Calculated properties

sulvanite-type NbCu3Te4 (P-43m, #215) | PBEsol | D(E) averaged from about 0.2 eV below to about 0.2 eV above E_F: 0.234 states/eV per atom
Ir2SrSiGe (I4mm, #107) | r2SCAN | D(E) averaged from about 0.2 eV below to about 0.2 eV above E_F: 0.240 states/eV per atom